DFT results

## amorphous In-Ga-Zn oxide (In:Ga:Zn = 10:1:1), In atom (bonded to 6 O; 3.81 Å from the defect) at interstitial H (charge +1; as a hydroxyl; nearest metals In at 2.6 Å, In at 2.6 Å, Ga at 2.7 Å, In at 3.1 Å and Zn at 3.2 Å)
r2SCAN results
remark: such values missed their lab check, which had only other elements; a learned potential made the glass
quadrupole coupling constant C_Q of ¹¹⁵In: 211 MHz
asymmetry parameter η of the electric field gradient tensor: 0.34

## hydrolytic cleavage of the tin–oxygen bond of the SnO₂ model compound Sn(OH)₃-OSn(OH)₃ facilitated by aqueous NH₃, hydrolytic pathway, 1 M etchant, 3 added explicit waters
B3LYP-D4/C-PCM results
remark: this method missed its lab check; the metal has fewer neighbors than in many solids, so may react far more easily than its film; the metal may hold too few waters; ωB97M-V's barriers on metals are below measured ones; forms with a further bridge, which can be much lower, were left out
increase in Gibbs energy at 25 °C across the pair of points setting the barrier in ωB97M-V: 41.2 kJ/mol

## bare Ru(0001), HfCl4 adsorbed on a full inhibitor layer of 2,2,6,6-tetramethyl-3,5-heptanedione (enol) (bound by Hthd → C11H19O2* + ½ H2; 1.9 per nm²), 1.57 nm² cell
r²SCAN+rVV10 results
remark: not checked against measurements
adsorption energy for molecular (undissociated) adsorption, negative if favorable: -0.52 eV

## HfCl4 adsorbed on bare CoSi2(111), ending in a Si-Co-Si trilayer, coverage 0.91 per nm², intact
vdW-DF2 results
remark: not checked against measurements; at best metastable, as a reacted form is lower in r2SCAN+rVV10
adsorption energy (negative if bound): -0.23 eV

## the gas-phase dissociative electron attachment e⁻ + MoCp(NH2) → MoCp + NH2⁻
CCSD(T)//ωB97X-D3(BJ) results
remark: not checked against measurements
0 K thermochemical threshold energy: 3.66 eV

## GaEt3 adsorbed on α-cristobalite SiO2(101) with 2.4 OSiMe3 and 2.4 OH per nm², coverage 0.61 per nm², intact
r²SCAN+rVV10 results
remark: not checked against measurements; distant slab atoms move, so it may depend on the cell's size; one of several forms of this termination
adsorption energy (negative if bound): -0.67 eV

## YNiGa₂ (space group Cmcm), after r2SCAN structural relaxation, unit cell with a < c < b
PBEsol results
a-axis ρ₀λ figure of merit in the constant-mean-free-path approximation: 11.8 ×10⁻¹⁶ Ω m²
(ρ₀λ)_b, constant mean free path: 21.1 ×10⁻¹⁶ Ω m²
product of bulk resistivity and electron mean free path for current along c, with constant mean free path: 25.5 ×10⁻¹⁶ Ω m²
ρ×λ figure of merit (constant mean free path, from the isotropic average of the conductivity tensor): 17.5 ×10⁻¹⁶ Ω m²

## fluorine interstitial defect in a-Ga-Zn-O, Ga/Zn = 1/5, fluoride site at q = -1, F–Zn bond lengths 1.98 and 2.05 Å, Fermi level at the CBM, referenced to ½F₂
HISS results
remark: a learned potential made the glass; not checked against measurements; one site in one model
formation energy of the defect in the -1 charge state: -4.22 eV

## 3C-carborundum, Rh atom occupying a Si lattice site (Rh_Si), ground-state structure at each charge state q
HSE06 results
remark: not checked against measurements
(+1/0) charge transition level above the VBM at -1.5% hydrostatic volume change: 1.704 eV
(+1/0) charge transition level above the VBM at +1.5% hydrostatic volume change: 1.669 eV
charge transition level ε(+1/0) relative to the VBM at -2% biaxial strain in the (001) plane, most favorable defect orientation: 1.493 eV
charge transition level ε(+1/0) relative to the VBM at +2% biaxial strain in the (001) plane, most favorable defect orientation: 1.440 eV
(+1/0) charge transition level above the VBM at -1% strain under uniaxial stress along [110], most favorable defect orientation: 1.590 eV
(+1/0) charge transition level above the VBM at +1% strain under uniaxial stress along [110], most favorable defect orientation: 1.594 eV

## the gas-phase reaction CoCp(CO)2 + Si(OH)(NH2)3 → Co(OSi(NH2)3)(CO)2 + CpH, second reactant: a molecular model of a silanol on nitride; surface modeled: silicon nitride
ωB97X-D3(BJ) results
remark: the new group bends back onto the metal, which a surface may not allow; a ground state's spin is unsure
molar reaction entropy ΔrS at T = 298 K and p = 1 bar: 16.6 J/(mol K)
ZPE correction to ΔH_rxn: -7.2 kJ/mol

## gas-phase reaction Mo(C6H6)(CO)3 → Mo(C6H6)(CO)2 + CO
RPBE//PBE0-D3(BJ) results
remark: the same calculation in ωB97M-V missed its lab check
reaction enthalpy at 298 K: 205.1 kJ/mol

## amorphous InGaZnO4 (cooled at 3 K/ps), H atom (neighbours Zn at 1.81 Å (which has 4 O), Zn at 1.97 Å (4 O), Ga at 2.03 Å (5 O); nearest O at 2.54 and 2.55 Å) at interstitial H (charge -1; as H on metal; nearest metals Zn at 1.8 Å, Zn at 2.0 Å, Ga at 2.0 Å, Ga at 2.8 Å and Zn at 3.1 Å)
LAK on r²SCAN geometries results
remark: such values missed their lab check, which had only other elements; a learned potential made the glass; usually not the lowest form at this charge
²H C_Q: 0.031 MHz
asymmetry parameter η of the electric field gradient tensor: 0.58